Calculated properties

crystal	space group	functional	formation energy [eV/atom]
TlVCl3	P63/mmc, hexagonal	r²SCAN+rVV10	-1.58
KWO3	P63/mmc, hexagonal	r²SCAN+rVV10	-2.32
La3NBr3	I4132, cubic	r²SCAN+rVV10	-1.87
K3AuO2	P41212, tetragonal	r²SCAN	-1.16
BaRuIrB2	C2/c, monoclinic	r²SCAN	-0.44
CuAlSn2As4	I-4, tetragonal	r²SCAN	-0.23
Cu12Hg5Sn6BPSe18S5	P1, triclinic	r²SCANh	-0.34
CsTi20N24	P-3m1, trigonal	r²SCAN	-1.72
WRh7	Fm-3m, cubic	r²SCAN	-0.11
BaLa5Te8	I-4, tetragonal	r²SCAN+rVV10	-1.91
PbHg2Sc3Hf3N5	P3m1	r²SCAN	-1.52
Ca2TiSn(SO4)6	R3	r²SCANh	-1.94
K2Y3BO4N2	R-3m	r²SCAN	-2.53
Ag5Al2O4	P-3m1, trigonal	r²SCAN	-1.58
InMo3O6	P6322, hexagonal	r²SCAN	-1.77
Sc2TaW5Re	I4mm, tetragonal	r²SCAN	-0.06